Computed values

| formula | symmetry | case | functional | remark | specific surface energy [J/m²] |
|---|---|---|---|---|---|
| CaNi$_2$Si(10-10) surface | No. 194 | 6.8 Å film | LDA | doubtful: it includes the strain energy of another functional's geometry | 2.0 |
| MoGeSi | P21/m | (010) surface, 3.4 Å film | PET-OMat-S (machine-learned potential) | - | 1.7 |
| LiGaS$_2$(010) surface | No. 33 | 3.9 Å film | optB88-vdW | doubtful: it includes the strain energy of another functional's geometry | 0.6 |
| Pb$_5$S$_4$Se(11-20) surface | No. 166 | 4.2 Å film | PET-OMat-S (machine-learned potential) | - | 0.2 |
| NiAl3 | Pnma | (010) surface, 3.7 Å film | PBEsol | - | 1.8 |
| MgHf$_2$N$_3$I(110) surface | No. 123 | 4.5 Å film | LDA | doubtful: it includes the strain energy of another functional's geometry | 0.9 |
| rock-salt TiN(001) surface | No. 225 | 4.2 Å film | PBE | doubtful: it includes the strain energy of another functional's geometry | 1.3 |
| S phase (MgCuAl$_2$) | - | (010)-oriented surface, 4.6 Å film | PET-OMat-S (machine-learned potential) | - | 1.0 |
| HfO$_2$(100) surface | No. 137 | 8.9 Å film | MACE-MPA-0+D3(BJ) (machine-learned potential) | - | 1.8 |
| D022 TaAl$_3$(100) surface | - | 11.5 Å film | RPBE | doubtful: it includes the strain energy of another functional's geometry | 1.9 |
| CdS(11-20) surface | No. 194 | 11.5 Å film | vdW-DF-cx | doubtful: it includes the strain energy of another functional's geometry | 0.7 |
| Cd$_2$AsCl(11-20) surface | No. 156 | 4.5 Å film | PBE+D3(BJ) | doubtful: it includes the strain energy of another functional's geometry | 0.3 |
| wurtzite GaN | P63mc | (10-10) surface, 11.0 Å film | r2SCAN+D4 | doubtful: it includes the strain energy of another functional's geometry | 2.1 |
| Ti$_2$GeSi$_3$(100) surface | No. 5 | 4.2 Å film | PET-OMat-S (machine-learned potential) | - | 1.4 |
| Ti$_3$MoN$_2$(010) surface | No. 44 | 6.2 Å film | PBEsol | - | 2.1 |
| GaAlSb$_2$(11-20) surface | No. 160 | 13.0 Å film | rSCAN | doubtful: it includes the strain energy of another functional's geometry | 0.6 |